Calculations on the reaction Ni(tmeda)Cl2* → Ni(CH3N(CH2)CH2CH2N(CH3)CH3)Cl2* + H* on Ni/Si-terminated NiSi(111) precovered with 2.6 Si per nm² (1.54 nm² cell, tmeda: tetramethylethylenediamine) with harmonic transition-state theory on r²SCAN+rVV10//rev-vdW-DF2 (remark: the same calculation in rev-vdW-DF2 missed its lab check on clean surfaces' barriers; may be too fast, as any rise to the separated fragments isn't counted; may be bound too weakly, as this method favours another spin) yield a log10 of the reactive sticking probability at 300 °C of -8.5.
With r²SCAN+rVV10, we obtain for a 6-atom W cluster on bare TaC(100) (lowest form found, unreacted with the surface) (remark: this method missed its lab check; a larger cell may hold a lower, longer shape; the program warned about an electronic state) an adatom detachment energy (one atom, final state an isolated adatom) of 2.38 eV.
Calculations on hydrolysis of the Ge–O bond of Ge(OH)2F-OSiH3 (a cluster model of SiGe oxide) in aqueous solution (extra explicit H2O: 3, medium: pure water, mechanism: associative) with ωB97M-V/C-PCM//B3LYP-D4 (remark: this method missed its lab check) yield an activation free energy at 25 °C (largest rise from the reactants or any earlier minimum) of 26.2 kJ mol⁻¹ and a log10 k (Eyring, per bond, k in s⁻¹, 25 °C, pure water) of 8.2.
Calculations on an O atom (neighbours Ga at 1.86 Å (which has 3 O), Ga at 1.86 Å (4 O), In at 2.33 Å (5 O), Zn at 2.45 Å (5 O); 2.56 Å from the defect) at an O vacancy (charge +1; the missing O was bonded to 2 In and 1 Ga; nearest metals In at 1.7 Å, Ga at 1.9 Å, In at 2.3 Å, Ga at 3.7 Å and Ga at 3.7 Å) in amorphous InGaZnO4 with HSE06 on r²SCAN geometries (remark: a learned potential made the glass; this form is never the stable one in HSE06) yield a s contribution to the local spin moment in the PAW sphere of 0.006 electrons and a p-projected spin density integrated over the atomic PAW sphere of 0.043 electrons.
With r²SCAN+rVV10, we obtain for the etch step (*O)2SiF2 + H2O(g) → (*O)SiF2(OH) + *OH (H2O breaking the Si-O back bond; once the site has reacted with 1 HF) on OH-covered amorphous SiO2 (4.1 nm⁻²) (Si site with initial d(Si–F) = 1.57, 1.58 Å and d(Si–O) = 1.59, 1.61 Å, 1.45 nm² supercell) (remark: one patch of a glass that a learned potential made; one site of one small amorphous model; the surface is metastable, as it has a lower form) an atomic charge of the reacting Si atom at the transition state from Bader analysis of 3.37 e and an atomic charge of the reacting H atom at the transition state from Bader analysis of 0.67 e.
Calculations on solid Sn(C10H18P2) (C10H18P2 has SMILES CC(C)(C)C1=PC(C(C)(C)C)=P1) (molecular crystal, space group C2/c, Z = 2 in the primitive cell) with rev-vdW-DF2 (remark: this method missed its lab check on differences between like compounds; probably too high, as the crystal has no thermal expansion or disorder) yield a ΔS_sub(298 K, 1 bar) of 203 J/(mol K).
With CCSD(T)//ωB97X-D3(BJ), we obtain for the gas-phase dissociation Ru(CO)2(NH3) → Ru(CO)2 + NH3 (remark: not checked against measurements) a dissociation energy at 0 K of 1.48 eV.
With DD-PBE0, we obtain for O vacancy in amorphous In–Ga–O with a cation ratio In:Ga of 1:5 (number of atoms: 180, sample index: 4, Fermi level: CBM, reference: ½O2) (remark: a learned potential made the glass; not checked against measurements; corrected for the glass's own relaxation) an E_f + Em (lowest formation energy, long-range migration barrier), q = +2 of 5.32 eV.
Calculations on adsorbed CH3CCHCCH on Mo(321) with r²SCAN+rVV10//rev-vdW-DF2 (remark: the same calculation in rev-vdW-DF2 missed its lab check) yield a formation energy ΔEf with respect to gaseous CH4 and H2 of 3.29 eV.
With r²SCAN with semicore states, we obtain for a Ga atom (bonded to 5 O at 1.88 to 2.11 Å) in amorphous In-Ga-Zn-O (In:Ga:Zn = 2:3:1) (no defects, quench #1) (remark: such values missed their lab check; a learned potential made the glass) a ⁷¹Ga NMR quadrupolar coupling parameter C_Q of -9.7 MHz.
With LDA, we obtain for wurtzite-type AlN with calcium substituted on 16.7% and silicon on 16.7% of the cation sites (stress-free, single Al32Ca8Si8N48 special quasirandom structure, collective polarization reversal through the hexagonal-BN-like intermediate) (remark: not checked against measurements) an energy barrier to polarisation reversal, ΔEb of 260.4 meV per formula unit, a relative energy of the reversed state (initial state = 0, dopants not redistributed) of -8.8 meV per formula unit and a c-axis spontaneous polarization, half the polarization change on switching of 128.8 μC cm⁻².
Calculations on Cl⁻ formation from gaseous IrO2Cl by electron-induced ion-pair dissociation, leaving IrO2⁺ with CCSD(T)//ωB97X-D3(BJ) (remark: not checked against measurements; some of this molecule's thresholds have a large triples correction) yield a thermochemical onset at 0 K of 10.25 eV.
Calculations on Be on Ge's site in diamond-cubic Ge in Fd-3m (charge -2, no free-carrier scattering, 1e20 defects/cm³) with HSE06 (partly with r²SCAN force constants) + T-matrix and Boltzmann transport (remark: the same calculation in r2SCAN missed its lab check on dopants that give free carriers; from a small supercell, whose images affect the defect strongly) yield a relative reduction in κph (300 K) of 22 % and an extra thermal resistivity at room temperature of 4.3 m K/kW.
With transition-state theory on optB88-vdW//r²SCAN+rVV10, we obtain for the reaction Hf(MeCp)2Me(OMe) → C14H19HfO* + H* (by C-H scission; Hf(MeCp)2Me(OMe) = methoxo(methyl)bis(methylcyclopentadienyl)hafnium) at a full inhibitor layer of acetic acid (bound by AcOH → C2H3O2* + ½ H2; 7.6 per nm²) on clean Ru(0001) surface (lateral cell area 1.57 nm², under 10 Pa of gas) (remark: not checked against measurements; from a constrained structure, not a true saddle; the final products' energy is unknown; the inhibitors move aside, over an unknown barrier; with estimated vibrations) a log10 of the site-normalised net rate (s⁻¹) at 150 °C, parallel reactions not considered of -47.1, a log10 of the site-normalised net rate (s⁻¹) at 250 °C, parallel reactions not considered of -39.0 and a log10 of the site-normalised net rate (s⁻¹) at 350 °C, parallel reactions not considered of -33.4.
Calculations on t-phase Hf0.25Zr0.75O2 (space group P42/nmc) (zero stress, one Zr24Hf8O64 special quasirandom structure (SQS)) with HSE yield a computed E_gap of 5.84 eV.
Calculations on an isolated W adatom on the bare MgO(100) surface with HSE06+D3(BJ)//r²SCAN+rVV10 (remark: the same calculation in r2SCAN+rVV10 missed its lab check on metal adatoms) yield an adsorption energy referenced to the isolated gas-phase atom (negative if bound) of -1.697 eV.
Calculations on Pt in Fm-3m, no. 225 (sheared along [-1-12] on (111), cell otherwise free to relax) with RPBE (remark: sensitive to the electronic smearing) yield a shear stress (true) at 1.4% applied shear strain of 0.65 GPa and a shear stress (true) at 3.5% applied shear strain of 1.67 GPa.
Calculations on zirconium on the tungsten sublattice at the γus configuration for (112) slip by 1/2[11-1] in W in Im-3m, no. 229 with RPBE on r²SCAN geometries (remark: not checked against measurements) yield a segregation energy at the site closest to the fault plane (negative = bound) of -0.287 eV.
With DD-RSH-CAM, we obtain for Mn on C's site in 4H-SiC in P63mc (on the 2a site with 4 Si neighbours at a mean 1.89 Å) (remark: this method missed its lab check on levels) a ZPL energy for hole capture by the +1 charge state of 1.92 eV, a reorganisation energy λ for hole capture by a centre of charge +1 of 0.56 eV, a mean phonon energy Eph for capture of a hole by the +1 charge state of 55 meV, a lower-bound Huang-Rhys factor for capture of a hole by the defect with charge +1 of 10.2, a classical barrier height Eb for nonradiative h⁺ capture at q = +1 of 0.84 eV and a peak photon energy emitted if hole capture by the +1 charge state is radiative of 1.37 eV.
Calculations on an H atom (neighbours Zn at 1.59 Å (which has 3 O), Zn at 1.68 Å (4 O); nearest O at 2.30 and 2.51 Å) at an O vacancy holding one H (charge -1; as H on metal; the missing O was bonded to 2 In and 2 Zn; nearest metals In at 1.6 Å, In at 1.9 Å, In at 2.5 Å, Zn at 2.5 Å and Zn at 2.8 Å) in amorphous In-Ga-Zn-O (In:Ga:Zn = 5:1:6) with LAK on r²SCAN geometries (remark: such values missed their lab check, which had only other elements; a learned potential made the glass; it may ionize in a larger cell; metals trap two of the electrons, and in HSE06 such forms are almost never as stable as charge +1; includes a lasting rearrangement of the glass) yield a C_Q(²H) of 0.071 MHz and a quadrupolar asymmetry parameter ηQ of 0.41.
Calculations on polar orthorhombic (space group No. 29) HfO2 with Si on 6.25% of cation sites, the dopants arranged to fill adjacent cation planes normal to c in turn (stress-free Hf30Si2O64 cell, monodomain, 1 = long axis, 3 = polarization direction with fluorite as the nonpolar reference) with HSE (remark: not checked against measurements) yield an e33 piezoelectric coefficient of -1.51 C/m², an e31 piezoelectric coefficient of -2.64 C/m², an e32 piezoelectric coefficient of -1.37 C/m², an e15 piezoelectric coefficient of -0.46 C/m² and an e24 piezoelectric coefficient of 0.40 C/m².
With scalar-relativistic r²SCAN, we obtain for an isolated neutral Ge–Sb atom pair (lowest-energy state found, classical scattering from the repulsive branch, Ge incident on Sb at rest, as a function of laboratory energy) (remark: not checked against measurements) a stopping cross section due to elastic nuclear collisions at 160 eV of 343 eV Å², a stopping cross section due to elastic nuclear collisions at 479 eV of 661 eV Å², a stopping cross section due to elastic nuclear collisions at 1597 eV of 1240 eV Å² and a stopping cross section due to elastic nuclear collisions at 4790 eV of 1940 eV Å².
Calculations on a vacancy on an inner site of N in free-standing monolayer WSi2N4 with r²SCAN+rVV10 (remark: such values missed their lab check) yield a charge-state transition level (-1/-2) referenced to the VBM of 2.62 eV, a charge-state transition level (-1/-2) under the CBM of -0.37 eV and an absolute (-1/-2) transition level (vacuum level = 0) of -2.60 eV.
Calculations on an O atom (bonded to 2 In and 2 Zn; 2.87 Å from the defect) at an O vacancy (charge 0; the missing O was bonded to 2 In and 1 Zn; nearest metals Zn at 1.6 Å, In at 1.9 Å, In at 2.3 Å, Zn at 2.7 Å and Zn at 3.1 Å) in amorphous In-Zn oxide (In:Zn = 1:3) with r²SCAN (remark: such values missed their lab check; a learned potential made the glass; it may ionize in a larger cell) yield a ¹⁷O C_Q of -2.35 MHz and a quadrupolar asymmetry parameter ηQ of 0.52.
With ωB97M-V/SMD//B3LYP-D4, we obtain for the aqueous cleavage of the Si-Si bond of SiH(NH2)2-SiH3 (a cluster model of silicon-rich nitride) by OH⁻ (3 extra explicit H2O, [etchant] = 1 M, associative pathway) (remark: this method missed its lab check) an activation free energy at 25 °C (largest rise from the reactants or any earlier minimum) of 43.9 kJ mol⁻¹, a log10 of the reaction rate per bond in 1/s from the Eyring equation at 25 °C with 1 M etchant of 5.1 and a per-bond log_10(k_TST/L mol⁻¹ s⁻¹) at 25 °C in the dilute limit of 5.1.
Calculations on Cu_In in bixbyite In2O3 (lowest-energy structure taken separately for each charge) with DD-r²SCAN (remark: the spin is unsure; the supercell may bias an open shell's anisotropy; not checked against measurements) yield a lowest (most negative or least positive) strain derivative of the formation energy among defect orientations, (001) biaxial tension, charge state +1, Fermi level at the valence band maximum of 47 meV/%, a max. slope of formation energy vs. (001) biaxial tensile strain across orientational variants of the defect, q = +1, EF = VBM of 111 meV/%, a dE_f/dε for uniaxial stress ∥ [110] (ε > 0 in tension, q = +1, EF = E_VBM, min. over orientations) of 12 meV/% and a maximum strain derivative of the defect formation energy over orientations, uniaxial tension along [110], charge state +1, Fermi level at the VBM of 38 meV/%.
Calculations on the reaction HfCl4 → HfCl3* + Cl* at a full inhibitor layer of pivalic acid (bound by tBuCOOH → C5H9O2* + ½ H2; 3.4 per nm²), less one molecule per cell, on clean Cu(111) surface (1.48 nm² supercell) with r²SCAN+rVV10 (remark: the inhibitors move aside, over an unknown barrier) yield an atoms-in-molecules (AIM) charge of the reacting Cu atom at the transition state of -0.25 e, an atoms-in-molecules (AIM) charge of the reacting Hf atom at the transition state of 2.35 e and an atoms-in-molecules (AIM) charge of the reacting Cl atom at the transition state of -0.56 e.
Calculations on the reaction Y(OCH3)* + 2 F* → Y vacancy + YF2(OCH3)(g) at a top Y atom (originally bonded to 8 F) on YF3(010) (1.66 nm² cell) with ωB97M-V//r²SCAN+rVV10 (remark: not checked against measurements) yield an energy required for desorption of the etch product of 6.70 eV.
Calculations on tetragonal P42/nmc Hf0.5Zr0.5O2 co-doped with Al on 3.12% of cation sites and F on 1.56% of anion sites (zero stress, one Zr16Hf15AlO63F special quasirandom structure (SQS)) with r²SCAN+rVV10 (remark: this method missed its lab check; functionals disagree widely) yield a mean static relative permittivity at constant strain of 57.0, a lowest eigenvalue of the clamped static dielectric tensor of 18.3, a median principal value of the static relative permittivity tensor, constant strain of 71.2 and a greatest principal value of the static relative permittivity tensor at zero strain change of 81.6.
With GGA-PBEsol, we obtain for scandium-doped zinc blende GaN, 25 at.% on the cation sublattice (zero stress, one Ga36Sc12N48 special quasirandom structure (SQS)) a unit-cell parameter a of 4.586 angstrom.
With ωB97M(2)//PBE0-D3(BJ), we obtain for the gas-phase reaction BMe3(PH3) → BMe3 + PH3 (remark: this method missed its lab check) an enthalpy of bond dissociation at 298 K of 8.9 kJ mol⁻¹.
Calculations on S on As's site in cubic BAs in F-43m with r²SCAN with HSE06 band edges (remark: a further charge may be stable; this method missed its lab check) yield a highest thermodynamically stable charge state of 1 e and a lowest stable defect charge state of 0.00 e.